Computed values

According to HSE06 on r2SCAN geometries, an O atom (bonded to 2 In and 1 Ga; 3.86 Å from the defect) at an O vacancy holding two H (charge +2; as one H on metal and a hydroxyl; the missing O was bonded to 2 Ga and 1 Zn; nearest metals Ga at 1.8 Å, Ga at 1.9 Å, Zn at 2.5 Å, Zn at 3.9 Å and Ga at 3.9 Å) in amorphous InGaZnO4 (remark: such values missed their lab check; a learned potential made the glass) has a C_Q(¹⁷O) of 5.68 MHz.